Formula & Symmetry & Method & Remark & Bulk modulus B [GPa] & experiment \\
\hline
La2PTe & Pmmn, orthorhombic & HSE & - & 66 & - \\
Y5Ag intermetallic & P4/mmm, tetragonal & r²SCAN & - & 43 & - \\
Pd4Fe7PtCo4Ni4 & I4mm & EAM (force field) & - & 173 & - \\
zirconium zinc gallium carbide Zr4ZnGaC2 & P-6m2, hexagonal & SevenNet-l3i5 (machine-learned potential) & - & 121 & - \\
Ca2Ni3CuSi2 & P3m1 & GGA-PBEsol & - & 84 & - \\
lead titanium tin oxide PbTi2SnO6 & Amm2, orthorhombic & MACE-MPA-0 (machine-learned potential) & doubtful: it relaxed to a cell whose proportions differ from the given one's by over 8% & 69 & - \\
Pd4Ag5 intermetallic & I4/mmm, tetragonal & GGA-PBEsol & - & 152 & - \\
TiNi2Al5 intermetallic & I4/mmm, tetragonal & GGA-PBEsol & - & 132 & - \\
ordered Ba0.5Sr0.5InI3 & R3, rhombohedral & SevenNet-l3i5 (machine-learned potential) & - & 6 & - \\
BaAgHgGa3 intermetallic & P63/mmc, hexagonal & PET-MAD-S 1.6 (machine-learned potential) & - & 51 & - \\
ordered BaGe3Te3.5Se0.5 & Cm, monoclinic & PET-OMat-S (machine-learned potential) & - & 21 & - \\
ordered InSe0.75S0.25 & P3m1, trigonal & SevenNet-l3i5+D3(BJ) (machine-learned potential) & - & 31 & - \\
Y6SbTe3S2 & C2/m, monoclinic & GGA-PBEsol & - & 74 & - \\
CaLa3InSnGe4 & Pm, monoclinic & SevenNet-l3i5 (machine-learned potential) & - & 55 & - \\
Ta2Pd intermetallic & P4/nmm, tetragonal & EAM (force field) & - & 176 & - \\
Mo & - & SevenNet-0 (machine-learned potential) & - & 252 & bulk modulus 261 GPa (bcc) \\